First-principles data

[PET-OMat-S (machine-learned potential)] CaAuZn2Ga (I4mm): shear modulus (Hill average) = 15.20 GPa, Young's modulus (Hill average) = 42.27 GPa, elastic constant C11 = 77.55 GPa, elastic constant C12 = 48.97 GPa, elastic constant C13 = 60.43 GPa, elastic constant C33 = 91.87 GPa
[PET-OMAD-S (machine-learned potential)] Ba2GaTe4 (P2_1/m): shear modulus (Hill average) = 11.31 GPa, Young's modulus (Hill average) = 29.51 GPa, Poisson's ratio (Hill average) = 0.304, longitudinal speed of sound in a polycrystal = 2.650 km/s, transverse speed of sound in a polycrystal = 1.405 km/s, elastic Debye temperature = 142.4 K
[MACE-MPA-0 (machine-learned potential)] HgIn2PbI3Cl (P1), 40% unlike-species pairs, P1 ordering: shear modulus (Hill average) = 4.74 GPa, Young's modulus (Hill average) = 11.94 GPa, highest zone-centre vibration of the computed cell = 129.7 cm⁻¹, energy relative to the Cm order with 42% unlike pairs = -2.355 meV/atom, Poisson's ratio (Hill average) = 0.261, longitudinal speed of sound in a polycrystal = 1.645 km/s
[PET-MAD-S 1.6 (machine-learned potential)] K2CaSnSe4 (P2/m): shear modulus (Hill average) = 21.70 GPa, Young's modulus (Hill average) = 53.81 GPa, Poisson's ratio (Hill average) = 0.240, longitudinal speed of sound in a polycrystal = 3.982 km/s, transverse speed of sound in a polycrystal = 2.329 km/s, elastic Debye temperature = 251.2 K
[MACE-MPA-0 (machine-learned potential)] TaCoIr (P6_3/mmc): shear modulus (Hill average) = 133.1 GPa, Young's modulus (Hill average) = 350.6 GPa, Poisson's ratio (Hill average) = 0.317, longitudinal speed of sound in a polycrystal = 5.401 km/s, transverse speed of sound in a polycrystal = 2.795 km/s, elastic Debye temperature = 386.1 K
[GGA-PBEsol] K2NaSbO4 (I-4): shear modulus (Hill average) = 8.04 GPa, Young's modulus (Hill average) = 22.12 GPa, elastic constant C11 = 75.27 GPa, elastic constant C12 = 18.11 GPa, elastic constant C13 = 31.00 GPa
[SevenNet-0 (machine-learned potential)] BaCaSc4O8 (F-43m): shear modulus (Hill average) = 32.02 GPa, Young's modulus (Hill average) = 88.41 GPa, elastic constant C11 = 146.4 GPa, elastic constant C12 = 111.7 GPa, elastic constant C44 = 48.27 GPa, Poisson's ratio (Hill average) = 0.381
[MACE-MPA-0 (machine-learned potential)] CsK2Ag3C6 (C2/m): shear modulus (Hill average) = 14.76 GPa, Young's modulus (Hill average) = 38.59 GPa, Poisson's ratio (Hill average) = 0.307, longitudinal speed of sound in a polycrystal = 4.114 km/s, transverse speed of sound in a polycrystal = 2.171 km/s, elastic Debye temperature = 241.4 K
[PET-OMat-S (machine-learned potential)] MnFeB8 (P2/m): shear modulus (Hill average) = 185.0 GPa, Young's modulus (Hill average) = 447.6 GPa, Poisson's ratio (Hill average) = 0.210, longitudinal speed of sound in a polycrystal = 10.52 km/s, transverse speed of sound in a polycrystal = 6.375 km/s, elastic Debye temperature = 1086 K
[SevenNet-0 (machine-learned potential)] Hf2V3Rh (R-3m): shear modulus (Hill average) = 24.65 GPa, Young's modulus (Hill average) = 70.48 GPa, elastic constant C11 = 196.7 GPa, elastic constant C12 = 146.5 GPa, elastic constant C13 = 146.3 GPa, elastic constant C33 = 238.3 GPa
[SevenNet-l3i5 (machine-learned potential)] RuNi2Al3 (P4/mmm): shear modulus (Hill average) = 48.42 GPa, Young's modulus (Hill average) = 131.3 GPa, elastic constant C11 = 201.7 GPa, elastic constant C12 = 133.5 GPa, elastic constant C13 = 121.5 GPa, elastic constant C33 = 209.9 GPa
[MACE-MPA-0 (machine-learned potential)] SrMg5P4 (P-3m1): shear modulus (Hill average) = 24.58 GPa, Young's modulus (Hill average) = 64.97 GPa, elastic constant C11 = 102.7 GPa, elastic constant C12 = 57.79 GPa, elastic constant C13 = 32.13 GPa, elastic constant C33 = 99.64 GPa
[SevenNet-0+D3(BJ) (machine-learned potential)] C18H14N2O2Se2 (P2_1/c): shear modulus (Hill average) = 5.96 GPa, Young's modulus (Hill average) = 16.08 GPa, Poisson's ratio (Hill average) = 0.349
[PET-OMAD-S (machine-learned potential)] Ta5NbC3 (P31m): shear modulus (Hill average) = 104.9 GPa, Young's modulus (Hill average) = 272.2 GPa, elastic constant C11 = 409.7 GPa, elastic constant C12 = 111.2 GPa, elastic constant C13 = 141.4 GPa, elastic constant C33 = 404.0 GPa
[PET-MAD-S 1.6 (machine-learned potential)] Hf3TiC2S2 (P-3m1), 20% unlike-species pairs, P-3m1 ordering: shear modulus (Hill average) = 124.3 GPa, Young's modulus (Hill average) = 296.3 GPa, highest zone-centre vibration of the computed cell = 610.2 cm⁻¹, energy relative to the P3m1 order = -0.602 meV/atom, Poisson's ratio (Hill average) = 0.192, longitudinal speed of sound in a polycrystal = 5.790 km/s
[PET-OMat-S (machine-learned potential)] Mn4NiAl5 (P4/mmm): shear modulus (Hill average) = 84.21 GPa, Young's modulus (Hill average) = 211.3 GPa, elastic constant C11 = 283.9 GPa, elastic constant C12 = 62.54 GPa, elastic constant C13 = 109.2 GPa, elastic constant C33 = 177.4 GPa
[MACE-MPA-0+D3(BJ) (machine-learned potential)] LuCr2AlO6 (R3), keeping the ScCr2AlO6 lattice: shear modulus (Hill average) = 91.67 GPa, Young's modulus (Hill average) = 244.5 GPa, elastic constant C11 = 370.7 GPa, elastic constant C12 = 210.6 GPa, elastic constant C13 = 180.0 GPa, elastic constant C33 = 330.2 GPa
[PET-OMat-S (machine-learned potential)] TiV3Co4Si4 (Pm): shear modulus (Hill average) = 102.0 GPa, Young's modulus (Hill average) = 260.7 GPa, Poisson's ratio (Hill average) = 0.278, longitudinal speed of sound in a polycrystal = 7.324 km/s, transverse speed of sound in a polycrystal = 4.064 km/s, elastic Debye temperature = 583.9 K
[MACE-MPA-0 (machine-learned potential)] V6PdGa (Pm-3): shear modulus (Hill average) = 47.49 GPa, Young's modulus (Hill average) = 127.7 GPa, elastic constant C11 = 196.7 GPa, elastic constant C12 = 107.5 GPa, elastic constant C44 = 49.53 GPa, Poisson's ratio (Hill average) = 0.345
[GGA-PBEsol] CuAgP2N4 (I-4): shear modulus (Hill average) = 84.72 GPa, Young's modulus (Hill average) = 223.6 GPa, elastic constant C11 = 293.3 GPa, elastic constant C12 = 144.5 GPa, elastic constant C13 = 170.5 GPa
[PET-MAD-S 1.6 (machine-learned potential)] BeZn3TeS3 (Ima2): shear modulus (Hill average) = 35.82 GPa, Young's modulus (Hill average) = 91.61 GPa, highest zone-centre vibration of the computed cell = 489.9 cm⁻¹, energy relative to the R3m order = 9.116 meV/atom, Poisson's ratio (Hill average) = 0.279, longitudinal speed of sound in a polycrystal = 5.158 km/s
[PET-OMat-S (machine-learned potential)] Ca2Au3P (R-3m): shear modulus (Hill average) = 17.12 GPa, Young's modulus (Hill average) = 47.98 GPa, elastic constant C11 = 110.8 GPa, elastic constant C12 = 74.43 GPa, elastic constant C13 = 58.94 GPa, elastic constant C33 = 120.7 GPa
[PET-MAD-S 1.6 (machine-learned potential)] HgGe3C2 (P3m1): shear modulus (Hill average) = 41.57 GPa, Young's modulus (Hill average) = 109.6 GPa, elastic constant C11 = 138.6 GPa, elastic constant C12 = 66.43 GPa, elastic constant C13 = 73.74 GPa, elastic constant C33 = 223.8 GPa
[MACE-MPA-0 (machine-learned potential)] ScAgIn2 (Pm-3m): shear modulus (Hill average) = 11.09 GPa, Young's modulus (Hill average) = 31.15 GPa, highest zone-centre vibration of the computed cell = 175.6 cm⁻¹, energy relative to the Fm-3m order = -6.307 meV/atom, Poisson's ratio (Hill average) = 0.405
[GGA-PBEsol] Pb4SnS3Se2 (I4/mmm): shear modulus (Hill average) = 30.55 GPa, Young's modulus (Hill average) = 77.76 GPa, elastic constant C11 = 96.25 GPa, elastic constant C12 = 61.34 GPa, elastic constant C13 = 13.46 GPa, elastic constant C33 = 143.6 GPa
[GGA-PBEsol] InAl4PAs4 (Imm2): shear modulus (Hill average) = 37.09 GPa, Young's modulus (Hill average) = 94.85 GPa, Poisson's ratio (Hill average) = 0.279, Vickers hardness (empirical estimate) = 5.600 GPa, longitudinal speed of sound in a polycrystal = 5.543 km/s
[SevenNet-0 (machine-learned potential)] Hf2CrIr (P4/mmm): shear modulus (Hill average) = 37.42 GPa, Young's modulus (Hill average) = 105.0 GPa, elastic constant C11 = 230.9 GPa, elastic constant C12 = 172.5 GPa, elastic constant C13 = 152.5 GPa, elastic constant C33 = 212.1 GPa
[PET-OMat-S (machine-learned potential)] Sc2MnAgC (P4/mmm) (remark: not the ground state): shear modulus (Hill average) = 65.15 GPa, Young's modulus (Hill average) = 159.4 GPa, elastic constant C11 = 211.3 GPa, elastic constant C12 = 24.84 GPa, elastic constant C13 = 31.89 GPa, elastic constant C33 = 272.7 GPa
[MACE-MPA-0 (machine-learned potential)] CsK3S2 (Ibam): shear modulus (Hill average) = 8.87 GPa, Young's modulus (Hill average) = 22.51 GPa, highest zone-centre vibration of the computed cell = 178.9 cm⁻¹, energy relative to the P-4m2 order = -9.657 meV/atom, Poisson's ratio (Hill average) = 0.268, longitudinal speed of sound in a polycrystal = 3.488 km/s
[PET-OMat-S (machine-learned potential)] NbRu2Cu (P4/mmm): shear modulus (Hill average) = 102.3 GPa, Young's modulus (Hill average) = 265.2 GPa, elastic constant C11 = 311.8 GPa, elastic constant C12 = 137.9 GPa, elastic constant C13 = 190.0 GPa, elastic constant C33 = 294.8 GPa
[MACE-MPA-0 (machine-learned potential)] Li8SnPbO8 (Amm2): shear modulus (Hill average) = 40.61 GPa, Young's modulus (Hill average) = 102.9 GPa, Poisson's ratio (Hill average) = 0.267, longitudinal speed of sound in a polycrystal = 5.534 km/s, transverse speed of sound in a polycrystal = 3.122 km/s, elastic Debye temperature = 461.0 K
[PET-OMat-S (machine-learned potential)] Mg4Ni3In (P4/mmm): shear modulus (Hill average) = 30.49 GPa, Young's modulus (Hill average) = 80.37 GPa, elastic constant C11 = 111.9 GPa, elastic constant C12 = 42.42 GPa, elastic constant C13 = 68.15 GPa, elastic constant C33 = 81.16 GPa